{"formula": "ScCuSe2", "sg": "C2/m, monoclinic", "case": "(110) surface plane, 11.1 Å thick", "xc": "PET-OMAD-S (machine-learned potential)", "E_surf [J/m^2]": 0.64}
{"formula": "MgYNiCu", "sg": "F-43m", "case": "(110) surface, 9.2 Å film", "xc": "r2SCAN+rVV10", "E_surf [J/m^2]": 1.24}